Computed values

cubic In2O3, Ti-for-In substitution neighboring an In-site vacancy (TiIn–VIn), charge -1, spin 1/2, on the In site with 6 O at a mean 2.18 Å and the In site with 6 O at a mean 2.19 Å, about C1 symmetry, nucleus: In with 6 O at 2.10 to 2.27 Å, 2.27 Å from the atom with the most spin by hybrid DFT (HSE06) (remark: this charge is never the stable one) → quadrupole coupling eQVzz/h of ¹¹⁵In -105 MHz, field-gradient asymmetry η 0.46, net spin on the atom (in its Voronoi cell) -0.006 electrons, net s spin on the atom (in its PAW sphere) -0.005 electrons, net p spin on the atom (in its PAW sphere) -0.005 electrons, net d spin on the atom (in its PAW sphere) 0.001 electrons
indium gallium zinc oxide (InGaZnO4) (space group P2/m), Fe-for-Ga substitution (FeGa), Ga and Zn ordered in rows, charge +1, spin 2, about Cs symmetry, nucleus: In with 6 O at 2.13 to 2.33 Å, 3.66 Å from the atom with the most spin, mean of 2 alike by PBEsol on HSE06 geometries (remark: the sign means little, as η is near 1) → quadrupole coupling eQVzz/h of ¹¹⁵In 180 MHz